{"formula": "MgNb4N3", "sg": "R-3m", "xc": "DFT-r2SCAN", "magnetic moment [μB/atom]": 0.0}
{"formula": "Na2FeAlO4", "sg": "P41", "xc": "r²SCAN+U", "largest longitudinal piezoelectric stress coefficient [C/m²]": 0.02, "largest longitudinal piezoelectric strain coefficient [pC/N]": 0.1, "largest piezoelectric shear coefficient [pC/N]": 0.6, "hydrostatic piezoelectric coefficient [pC/N]": 0.1, "least principal strain coefficient in a field along the polar axis [pC/N]": 0.0, "largest transverse coefficient e31,f of a clamped film [C/m²]": 0.03}
{"formula": "orthorhombic MgSiN2(010) with a cubic Nb3Pt(100) overlayer", "xc": "r²SCAN+rVV10", "shortest distance across [Å]": 2.07, "interface dipole [eV]": 0.266}
{"formula": "Cmce Ga(001) on F-43m GaP(111)B", "xc": "r²SCAN+rVV10", "shortest distance across [Å]": 2.37, "interface dipole [eV]": -0.321}
{"formula": "Y on a BAs(001) substrate", "xc": "r²SCAN with HSE06 band edges", "remark": "this method failed a lab check: a barrier's change between two contacts on one III–V crystal; this method failed a lab check: a barrier's change between two nitrides or other such compounds on Si or Ge", "electron barrier [eV]": 1.10, "hole barrier [eV]": 0.657}
{"formula": "Ti2Ga", "sg": "I4/mmm", "xc": "DFT-r2SCAN", "magnetic moment [μB/atom]": 0.0}
{"formula": "NaCl-type NaI(100) with a rutile-type IrO2(110) overlayer", "xc": "r²SCAN+rVV10", "shortest distance across [Å]": 2.22, "interface dipole [eV]": 1.85}
{"formula": "TiW2B6", "sg": "R-3m", "xc": "DFT-r2SCAN", "magnetic moment [μB/atom]": 0.0}